DFT results

| formula | system | functional | remark | anion vertical detachment energy [eV] |
|---|---|---|---|---|
| gaseous Cr(C6H6)(CO)2 | name: (benzene)dicarbonylchromium | PBE0-D3(BJ)//ωB97X-D3(BJ) | not checked against measurements | 1.26 |
| gaseous CoCp(NCMe) | name: (acetonitrile)(cyclopentadienyl)cobalt | PBE0-D3(BJ)//ωB97X-D3(BJ) | not checked against measurements | 0.85 |